Computed values

MnN₃Nb₂ (#182)
functional: r²SCAN
density: 7.46 g/cm³
energy above competing phases: -4 meV/atom
cohesive energy: 6.18 eV/atom
states at Fermi level: 0.02 per eV per atom

Sr2WO4S (Pbcm)
functional: r²SCAN
density: 5.00 g/cm³
energy above competing phases: 159 meV/atom
cohesive energy: 5.86 eV/atom

Cu₂O₅Se (#15)
functional: r2SCAN+U
density: 5.11 g/cm³
energy above competing phases: 63 meV/atom

AlF₇Se (#9)
functional: r²SCAN
density: 3.07 g/cm³
energy above competing phases: 54 meV/atom
cohesive energy: 4.03 eV/atom

CrNbO₇Y (#13)
functional: r2SCAN+rVV10
density: 3.90 g/cm³
energy above competing phases: 82 meV/atom
cohesive energy: 6.21 eV/atom

GaO₄V₂ (#141)
functional: r2SCAN+U
density: 5.32 g/cm³
energy above competing phases: -44 meV/atom
states at Fermi level: 0.13 per eV per atom

BeC₂N₂S₂ (#115)
functional: r2SCAN+rVV10
density: 1.98 g/cm³
energy above competing phases: 312 meV/atom
cohesive energy: 5.06 eV/atom

CoGePd (#62)
functional: r²SCAN
density: 9.85 g/cm³
energy above competing phases: 94 meV/atom
cohesive energy: 4.44 eV/atom
states at Fermi level: 0.39 per eV per atom